Calculated properties

r2SCAN meta-GGA run on Y2O2.812Se0.188 in Ia-3, random alloy finished: average nearest-neighbor distance d(Y–O) = 2.31 angstrom, average nearest-neighbor distance d(Y–Se) = 2.64 angstrom
r2SCAN meta-GGA run on CuAl0.75In0.25S2 in I-42d, random alloy finished: average nearest-neighbor distance d(Al–S) = 2.27 angstrom, average nearest-neighbor distance d(In–S) = 2.46 angstrom
r2SCAN+U run on LaV0.75Cr0.25O3 in Pnma, random solid solution finished: average nearest-neighbor distance d(V–O) = 2.01 angstrom, average nearest-neighbor distance d(Cr–O) = 1.99 angstrom
r2SCAN+rVV10 run on Pb0.933Ru0.067Te in Fm-3m, random solid solution finished: average nearest-neighbor distance d(Pb–Te) = 3.25 angstrom, average nearest-neighbor distance d(Ru–Te) = 2.77 angstrom
r2SCAN meta-GGA run on ZrSiS0.25Se0.75 in P4/nmm, random solid solution finished: average nearest-neighbor distance d(Zr–S) = 2.67 angstrom, average nearest-neighbor distance d(Zr–Se) = 2.75 angstrom
r2SCAN meta-GGA run on ZnAl0.25Ga1.75O4 in Fd-3m, random solid solution finished: average nearest-neighbor distance d(Al–O) = 1.93 angstrom, average nearest-neighbor distance d(Ga–O) = 1.99 angstrom
r2SCAN+rVV10 run on Mo0.65Ru0.35S2 in R3m, random solid solution finished: average nearest-neighbor distance d(Mo–S) = 2.41 angstrom, average nearest-neighbor distance d(Ru–S) = 2.37 angstrom
r2SCAN meta-GGA run on CaGe0.5Sn0.5 in Cmcm, random solid solution finished: mean nearest-neighbour Ge–Ge distance = 2.62 angstrom, average nearest-neighbor distance d(Ge–Sn) = 2.76 angstrom, mean nearest-neighbour Sn–Sn distance = 2.89 angstrom
r2SCAN meta-GGA run on Co21GaHfB6 in Fm-3m, random solid solution finished: average nearest-neighbor distance d(Co–Ga) = 2.38 angstrom, average nearest-neighbor distance d(Co–Hf) = 2.48 angstrom
r2SCAN meta-GGA run on LaCu0.25Al0.75O3 in R-3c, random alloy finished: average nearest-neighbor distance d(Cu–O) = 1.96 angstrom, average nearest-neighbor distance d(Al–O) = 1.91 angstrom
r2SCAN meta-GGA run on Cu3Sb0.375As0.625S4 in I-42m, random solid solution finished: average nearest-neighbor distance d(Sb–S) = 2.42 angstrom, average nearest-neighbor distance d(As–S) = 2.27 angstrom
r2SCAN meta-GGA run on ZnSn0.25Si0.75P2 in I-42d, random alloy finished: average nearest-neighbor distance d(Sn–P) = 2.49 angstrom, average nearest-neighbor distance d(Si–P) = 2.27 angstrom
r2SCAN+rVV10 run on Cu2HgSnTe1.5S2.5 in I-42m, random solid solution finished: average nearest-neighbor distance d(Cu–Te) = 2.58 angstrom, average nearest-neighbor distance d(Cu–S) = 2.30 angstrom, average nearest-neighbor distance d(Hg–Te) = 2.78 angstrom, average nearest-neighbor distance d(Hg–S) = 2.60 angstrom, average nearest-neighbor distance d(Sn–Te) = 2.75 angstrom, average nearest-neighbor distance d(Sn–S) = 2.47 angstrom
r2SCAN meta-GGA run on Cr2.25Nb0.75B4 in Immm, random solid solution finished: average nearest-neighbor distance d(Cr–B) = 2.29 angstrom, average nearest-neighbor distance d(Nb–B) = 2.35 angstrom
r2SCAN meta-GGA run on CuRh2SSe3 in Fd-3m, random solid solution finished: average nearest-neighbor distance d(Cu–S) = 2.27 angstrom, average nearest-neighbor distance d(Cu–Se) = 2.39 angstrom, average nearest-neighbor distance d(Rh–S) = 2.39 angstrom, average nearest-neighbor distance d(Rh–Se) = 2.48 angstrom
r2SCAN+U run on CaV0.25Ti0.75O3 in Pnma, random solid solution finished: average nearest-neighbor distance d(V–O) = 1.94 angstrom, average nearest-neighbor distance d(Ti–O) = 1.96 angstrom